Simulation summary

Crystal  Space group  Case  Method  Remark  Result
one W atom adsorbed on two Ru monolayers grown pseudomorphically on Rh(111)  -  -  r2SCAN+rVV10  this method missed its lab check on metal adatoms; the slab's magnetism may be an artefact; the added element's arrangement is assumed  adatom binding energy relative to the free atom (negative = bound) -6.588 eV
amorphous In-Ga oxide (In:Ga = 1:2)  -  O atom (neighbours Ga at 1.88 Å (which has 5 O), Ga at 2.01 Å (6 O), In at 2.17 Å (6 O), In at 2.34 Å (6 O); 2.69 Å from the defect) at an O vacancy (charge +2; the missing O was bonded to 1 In and 2 Ga; nearest metals Ga at 2.1 Å, In at 2.1 Å, Ga at 2.2 Å, Ga at 2.6 Å and Ga at 3.4 Å)  r2SCAN ΔSCF  not checked against measurements; a learned potential made the glass; without the cell's charged background, about 0.2 eV higher per unit of positive charge  ΔEB(O 1s) with respect to the pristine-film O average 0.26 eV
hydroxylated α-Al2O3(0001), with 15.3 bridging OH per nm²  -  band of the Si-N stretch of N bonded to two C and Si (one mode per cell) at the reacting site before the step O-H* + O-SiMe2(NMe2)* → (O)2SiMe2* + HNMe2 (earlier: SiMe2(NMe2)2 binds at O-H and loses NMe2 as HNMe2), 1.4 nm² cell  r2SCAN+rVV10  -  d_avg of the bonds involved in the stretching mode 1.760 angstrom; longitudinal Cartesian force constant between the bonded atoms 16.1 eV/Å²
indium zinc oxide (amorphous, 2 In per 1 Zn)  -  O atom (bonded to 3 In; 3.68 Å from the defect) at interstitial H (charge +1; as a hydroxyl; nearest metals Zn at 2.3 Å, In at 2.6 Å, In at 2.7 Å, In at 2.8 Å and In at 3.0 Å)  r2SCAN  such values missed their lab check; a learned potential made the glass  ¹⁷O quadrupolar coupling constant C_Q 3.52 MHz; η (EFG) 0.61
In-Ga-Zn oxide (amorphous, 4:1:1 metal atomic ratio)  -  O atom (bonded to 2 Ga and 1 Zn at 1.85 to 1.98 Å), defect-free, quenched sample 5  LAK on r2SCAN geometries  such values missed their lab check; a learned potential made the glass  ¹⁷O quadrupolar coupling constant C_Q 5.35 MHz
W diffusion along the Σ5 (210)[001] symmetric tilt grain boundary in fcc Ir  -  -  PBEsol  the same calculation in r2SCAN missed its lab check  energy of substitutional W relative to the lowest-energy W configuration there 0.00 eV; energy of the W_Ir–v_Ir pair above the most favourable W configuration there 1.41 eV; relative energy of the W interstitial or interstitialcy, referenced to the most stable W state there 1.92 eV
fluorinated wurtzite ZnO(10-10) (F coverage 11.9 nm⁻²)  -  reacted B2H6 (rearranged), coverage 0.75 per nm²  r2SCAN on r2SCAN+rVV10 geometries  the surface is metastable, as it has a lower form; other products may be lower  adsorption-induced vacuum level shift ΔE_vac (relative to the surface without adsorbate) 0.01 eV
AlAs (F-43m) with Sn replacing 3.12% of the Al atoms (6.8×10²⁰ cm⁻³)  -  periodic array of neutral dopants, at the undoped r2SCAN lattice, no spin-orbit coupling  HSE06 on r2SCAN geometries  not checked against measurements; unreliable, as the coarse k-mesh may polarize the carriers falsely; its carriers are neither clearly free nor bound  total magnetic moment per dopant 0.95 μ_B; Sn magnetic moment 0.13 μ_B; contribution of Sn's neighbours to the magnetic moment 0.16 μ_B
indium gallium oxide (amorphous, 2 In per 1 Ga)  -  Ga atom (neighbours O at 1.90, 1.95, 1.97, 2.00, 2.14 and 2.22 Å; nearest metal Ga at 2.89 Å; 2.63 Å from the defect) at interstitial H (charge +1; as a hydroxyl; nearest metals In at 2.6 Å, Ga at 2.6 Å, In at 2.7 Å, In at 2.8 Å and In at 3.5 Å)  HSE06 ΔSCF on r2SCAN geometries  not checked against measurements; a learned potential made the glass; without the cell's charged background, about 0.2 eV higher per unit of positive charge  ΔEB(Ga 2p) with respect to the pristine-film Ga average 0.17 eV
In-Ga-Zn oxide (amorphous, 3:1:1 metal atomic ratio)  -  O atom (bonded to 1 In and 2 Ga; 3.94 Å from the defect) at interstitial H (charge +1; as a hydroxyl; nearest metals Zn at 2.2 Å, In at 2.4 Å, In at 2.6 Å, Ga at 2.6 Å and In at 2.9 Å)  r2SCAN  not checked against measurements; a learned potential made the glass; without the cell's charged background, about 0.2 eV higher per unit of positive charge; with the core hole its sign may differ  initial-state O 1s core-level binding energy shift relative to the O average in the defect-free film -0.26 eV; initial-state contribution to the O 1s binding energy shift, referenced to the same atom with no defect present 0.04 eV
In-Ga-Zn oxide (amorphous, 3:2:1 metal atomic ratio)  -  O atom (bonded to 2 In and 1 Ga; 3.44 Å from the defect) at an O vacancy (charge 0; the missing O was bonded to 1 In, 1 Ga and 1 Zn; nearest metals In at 1.8 Å, Ga at 2.5 Å, Zn at 2.6 Å, Zn at 2.7 Å and In at 3.3 Å)  LAK on r2SCAN geometries  such values missed their lab check; a learned potential made the glass; it may ionize in a larger cell  ¹⁷O quadrupolar coupling constant C_Q 5.17 MHz
monoclinic HfO2  P21/c  Si on Hf's site next to W on Hf's site, charge +1, spin 1/2, about C1 symmetry, nucleus: Hf with 7 O at 2.04 to 2.25 Å, 3.42 Å from the atom with the most spin  HSE06  -  site spin magnetisation (Voronoi-cell integration) 0.006 electrons; integrated d spin density inside the atomic PAW sphere 0.005 electrons
interfacial Ag in the Mo(110)/Si3N4(0001) coincidence interface (beta polymorph of Si3N4)  -  one solute atom per 1.05 nm², matched at 15:2 surface cells, rotated by 19.5°, Si3N4 strained by 3.6% and 1.5%  PBEsol  the same calculation in r2SCAN missed its lab check; an idealized interface, with no sites tried inside the Si3N4; the fracture surfaces are metastable  solute-induced change in the work of separation per solute atom in the Rice-Wang model, solute on the Mo side after fracture (negative = embrittling) -0.60 eV
rhombohedral Pb2ZrTiO6  R3m  platinum in an interstitial position  DD-RSH-CAM  a lower state may be missing; spin-orbit coupling matters here, and is left out; less sure for a partly filled d or f shell; a charge may not be stable; an unsure finite-size correction; this method missed its lab check  (+5/+4) level relative to the valence band maximum 0.21 eV; (+5/+4) level's depth below the conduction band minimum 4.21 eV
amorphous Ga-Zn oxide (Ga:Zn = 1:1)  -  Ga atom (bonded to 5 O; 2.46 Å from the defect) at interstitial H (charge -1; as a hydroxyl; nearest metals Zn at 2.2 Å, Zn at 2.4 Å, Ga at 2.5 Å, Ga at 3.0 Å and Ga at 3.0 Å)  HSE06 on r2SCAN geometries  such values missed their lab check; a learned potential made the glass; metals trap two of the electrons; includes a lasting rearrangement of the glass  C_Q (e²qQ/h) of ⁷¹Ga 24.7 MHz
bare TiN(100)  -  one impact of a neutral 25 eV Kr atom, incident along the normal, on a line that passes 1.08 Å from N at the top and 1.12 Å from Ti 0.2 Å below the top, slab at 0 K, depths below the host's highest atom, negative above it  r2SCAN molecular dynamics  one trajectory, not a mean  nearest-neighbor distance of the projectile at t = 51.3 fs 2.06 angstrom; nearest-neighbor distance of the projectile at t = 92.9 fs 2.51 angstrom; nearest-neighbor distance of the projectile at t = 157.5 fs 2.47 angstrom; nearest-neighbor distance of the projectile at t = 174.3 fs 2.72 angstrom; nearest-neighbor distance of the projectile at t = 190.5 fs 3.10 angstrom; nearest-neighbor distance of the projectile at t = 219 fs 4.05 angstrom
germanium (100)-(2×1) surface with one OH group and one hydrogen atom per dimer and the groups lined up on one side of the row  -  band of the Ge-O stretch of OH bonded to Ge (2 modes per cell) at the reacting site after the step O-H* + MoO2Cl2 → O-MoO2Cl* + HCl, 1.3 nm² cell  PBEsol  the product may have lower forms  ω_harm (intensity-weighted mean) 591 cm⁻¹
EtSH adsorbed on bare tetragonal SrTiO3(001), SrO-ended  -  coverage 0.83 per nm², intact  r2SCAN+rVV10  the real surface's reconstruction is left out; at best metastable, as a reacted form is lower in r2SCAN+rVV10  sum of the net atomic Bader charges over the adsorbate -0.05 e; E_vac(after adsorption) − E_vac(before adsorption) -0.24 eV
NH2/NH-terminated β-Si3N4(0001) (6.0 NH2 nm⁻², 6.0 NH nm⁻²)  -  band of the umbrella of CH3 bonded to C (2 modes per cell) at the reacting site after the step Ru(dmbd)(CO)3 → Ru(dmbd)(CO)2* + CO (dmbd = 2,3-dimethylbutadiene), 1.5 nm² cell  r2SCAN+rVV10  such values missed their lab check in r2SCAN+rVV10; the product may have lower forms  position of the band's lowest-lying mode in the harmonic approximation 1391 cm⁻¹; highest harmonic normal-mode frequency within the band 1399 cm⁻¹
β-Ga2O3  -  niobium-for-gallium substitution, charge +1, spin 1/2, on the Ga site with 6 O at a mean 2.00 Å, about Cs symmetry, nucleus: O with 2 Ga at 1.85 to 1.97 Å and 1 Nb at 2.00 Å, 2.0 Å from the atom with the most spin, mean of 2 alike  HSE06  -  ¹⁷O A-tensor eigenvalue of smallest magnitude -4.89 MHz; intermediate-magnitude principal value of the ¹⁷O hyperfine tensor 7.86 MHz; ¹⁷O A-tensor eigenvalue of largest magnitude 10.3 MHz; core-polarisation term of the isotropic ¹⁷O HFCC 0.88 MHz
the gas-phase protolysis Ir(cod)Cp + N2H4 → Ir(NH2NH)(cod) + CpH  -  cod: 1,5-cyclooctadiene  ωB97M-V//ωB97X-D3(BJ)  -  Eckart tunnelling factor κ at 100 °C for the highest TS 1; Eckart tunnelling factor κ at 200 °C for the highest TS 1; Eckart tunnelling factor κ at 300 °C for the highest TS 1; Eckart tunnelling factor κ at 400 °C for the highest TS 1
In-Ga-Zn oxide (amorphous, 5:1:6 metal atomic ratio)  -  O atom (bonded to 2 In and 2 Zn; 2.99 Å from the defect) at an O vacancy (charge 0; the missing O was bonded to 3 In and 1 Zn; nearest metals Zn at 1.6 Å, In at 2.1 Å, In at 2.3 Å, In at 2.8 Å and In at 2.9 Å)  r2SCAN  such values missed their lab check; a learned potential made the glass  ¹⁷O quadrupolar coupling constant C_Q 3.76 MHz; η (EFG) 0.25
polar orthorhombic ZrO2  -  zinc-for-zirconium substitution, with the pure elements as reservoirs  HSE06  a hybrid suits this metal reservoir poorly; not checked against measurements  defect formation energy E^f for a mid-gap Fermi level 7.26 eV; most stable charge state with the Fermi level at midgap -2 e; ΔEf(q = +2) with the Fermi energy at the VBM 7.71 eV; ΔEf(q = 0) with the Fermi energy at the VBM 9.96 eV; ΔEf(q = -2) with the Fermi energy at the VBM 12.79 eV
InGaZnO4 (amorphous, quench rate = 270 K/ps)  -  hydroxyl's O at interstitial H (charge -1; with two electrons trapped on metals)  HSE06 ΔSCF on r2SCAN geometries  a learned potential made the glass; without the cell's charged background, about 0.2 eV higher per unit of positive charge; some sites may ionize in a larger cell; some sites aren't minima in HSE06; most sites include a lasting rearrangement of the glass; most sites are probably less stable than at charge +1  O 1s BE shift vs. the defect-free film's O mean (average of 34 sites) 1.15 eV; shift in O 1s core-electron binding energy (ΔCEBE) from the O average of the film without defects, minimum of 34 sites -0.04 eV; O 1s core-level shift (CLS) from the mean O 1s BE of the defect-free film, maximum across 34 sites 2.14 eV; average O 1s BE shift for the 6 sites with 2 In and 1 Zn nearest neighbors (vs. the O mean in the defect-free film) 0.93 eV
h-BN  P63/mmc  Mg on B's site next to a vacancy of N, at the measured lattice, charge +1, spin 1/2, about Cs symmetry, nucleus: N with 3 B at 1.46 to 1.49 Å, 2.5 Å from the atom with the most spin, mean of 2 alike  r2SCAN on HSE06 geometries  in a test radical the isotropic part was over 25% off the all-electron value  ¹⁴N Fermi contact hyperfine constant 2.24 MHz; ¹⁴N anisotropic hyperfine constant b (A∥ = a + 2b) 0.53 MHz
AlN  -  native nitrogen interstitial paired with an yttrium-for-aluminum substitution, charge +2, spin 1/2, about C1 symmetry, nucleus: Al with 4 N at 1.83 to 2.00 Å, 2.49 Å from the atom with the most spin  r2SCAN on HSE06 geometries  -  aluminum-27 nuclear quadrupole coupling eQV_zz/h 21.4 MHz; site spin magnetisation (Voronoi-cell integration) 0.018 electrons
ferroelectric LiTaO3  R3c  copper-for-tantalum substitution  DD-RSH-CAM  less sure for a partly filled d or f shell; the carriers may be the host's own; a charge may not be stable; this method missed its lab check  (+4/+2) level relative to the valence band maximum 2.02 eV; (+4/+2) level's depth below the conduction band minimum 4.52 eV
(111) surface of silicon with one F atop every top-layer Si atom  -  etch step (*Si)3Si• + PF5(g) → (*Si)3SiF + PF4(g) (the dangling bond taking F from PF5), 1.15 nm² cell  r2SCAN+rVV10  not checked against measurements; a structure isn't fully relaxed  adsorption energy of the reactant in the initial state, negative when bound -0.27 eV; energy of reaction between the separated reactants and the separated products -0.14 eV; ΔE_rxn (separated reactants → adsorbed products, before desorption) -0.34 eV
sixfold-coordinated site on GaF3(01-12)  -  reaction Ga* + 3 F* + 2 HBr(g) → Ga vacancy + GaFBr2(g) + 2 HF(g) at a top Ga atom (originally bonded to 6 F), 2.01 nm² cell  rev-vdW-DF2//r2SCAN+rVV10  r2SCAN+rVV10 missed its lab check on which materials etch  overall reaction energy per removed atom 2.57 eV
Cl on O's site in amorphous In-Zn oxide (In:Zn = 1:3)  -  at an O site originally bonded to Zn at 2.02 Å, In at 2.11 Å, In at 2.11 Å, In at 2.45 Å  HISS  a learned potential made the glass; not checked against measurements; one site in one model  Fermi level, counted upwards from the conduction band minimum, at which the ion takes two electrons and parts into a neutral O vacancy and a distant ion (charge +1) 0.47 eV
GaSb  -  copper-for-gallium substitution, charge -2  PBEsol  the host's gap nearly or wholly closes in this functional  radial force constant kr between Cu and each of its 4 nearest Sb neighbours 4.7 eV/Å²
reaction AlH3(N(CH3)3)* → AlH3* + N(CH3)3* on Al-terminated γ-TiAl(110) precovered with 3.7 CH3CH(CH3)O per nm²  -  1.37 nm² cell  harmonic transition-state theory on RPBE//rev-vdW-DF2  the layer rearranges into a higher form than its reference, and a lower one may exist; the search may have missed a lower arrangement of the layer; the barrier may be far too high, as the top wasn't joined to the reactant; no saddle, as the path falls straight to the products; may be too fast, as any rise to the separated fragments isn't counted  log10 of the probability of reaction per impinging gas molecule at 300 °C, provided the layer does not block it -20.5